Simulation summary

[PBEsol] NaLa2TaO6 in P21/c: mean distance from the Na site to its 6 nearest neighbours = 2.345 Å
[r2SCAN] Cs2NaAgF6 in Fm-3m, #225 (remark: doubtful): mean distance from the Na site to its 6 nearest neighbours = 2.314 Å
[PBE] NaBiO2 in C2/c, #15: mean distance from the Na site to its 6 nearest neighbours = 2.572 Å